First-principles data

LDA gives Co7Ge6V4 [Im-3m, cubic] (remark: without LO-TO splitting) a highest zone-center phonon of 352 cm-1.